First-principles data

amorphous SiO2 with 4.1 OH groups/nm², O atom (in a molecule with no bond to the surface; bonded to C and Hf; accepting an H bond from O) of intact adsorbed Hf(MeCp)2Me(OMe), coverage 0.69 per nm² | r2SCAN+rVV10 (remark: one small patch, and a learned potential made the glass; the surface is metastable, as it has a lower form) | internuclear distance of the oxygen-carbon bond 1.42 Å | internuclear distance of the oxygen-hafnium bond 2.01 Å | H···A contact length of the accepted hydrogen bond (D = O) 1.57 Å | height above the topmost non-hydrogen atom of the adsorbate-free surface 1.2 Å